Simulation summary

- As<sub>4</sub>PdS<sub>2</sub>Se<sub>6</sub>Tl<sub>2</sub> [P-1, no. 2], temperature: 300: Boltzmann equation in r2SCAN+rVV10 average κ<sub>lat</sub> (r2SCAN+vdW, 300 K) 0.45 W/mK, lattice contribution to the thermal conductivity along the least conducting axis at 300 K, calculated by solving the BTE with the r²SCAN functional 0.28 W/mK, ratio of maximum to minimum directional lattice thermal conductivity at 300 K from the Boltzmann transport equation with the r2SCAN functional 2.31, average frequency-normalised phonon linewidth at 300 K (Boltzmann transport, r2SCAN) 4.15 %, proportion of κ<sub>L</sub> due to wave-like phonon tunnelling at 300 K (Boltzmann equation, r2SCAN) 25.71 %
- ZrTiRu4Sn2 [P4/mmm], temperature: 300: Boltzmann equation in r2SCAN+rVV10 (remark: without scattering by electrons) average κ<sub>lat</sub> (r2SCAN+vdW, 300 K) 18.7 W/mK, lattice contribution to the thermal conductivity along the least conducting axis at 300 K, calculated by solving the BTE with the r²SCAN functional 17.98 W/mK, ratio of maximum to minimum directional lattice thermal conductivity at 300 K from the Boltzmann transport equation with the r2SCAN functional 1.06
- AuIn<sub>3</sub>Te<sub>5</sub> [R3, no. 146], temperature: 300: Boltzmann equation in r2SCAN+rVV10 average κ<sub>lat</sub> (r2SCAN+vdW, 300 K) 0.31 W/mK, lattice contribution to the thermal conductivity along the least conducting axis at 300 K, calculated by solving the BTE with the r²SCAN functional 0.31 W/mK, ratio of maximum to minimum directional lattice thermal conductivity at 300 K from the Boltzmann transport equation with the r2SCAN functional 1.05, average frequency-normalised phonon linewidth at 300 K (Boltzmann transport, r2SCAN) 3.22 %, proportion of κ<sub>L</sub> due to wave-like phonon tunnelling at 300 K (Boltzmann equation, r2SCAN) 29.40 %
- Al<sub>9</sub>Be<sub>3</sub>C<sub>3</sub>N<sub>7</sub> [R3m, no. 160], temperature: 300: Boltzmann equation in r2SCAN+rVV10 average κ<sub>lat</sub> (r2SCAN+vdW, 300 K) 57.1 W/mK, lattice contribution to the thermal conductivity along the least conducting axis at 300 K, calculated by solving the BTE with the r²SCAN functional 40.71 W/mK, ratio of maximum to minimum directional lattice thermal conductivity at 300 K from the Boltzmann transport equation with the r2SCAN functional 1.60, average frequency-normalised phonon linewidth at 300 K (Boltzmann transport, r2SCAN) 0.64 %, proportion of κ<sub>L</sub> due to wave-like phonon tunnelling at 300 K (Boltzmann equation, r2SCAN) 1.03 %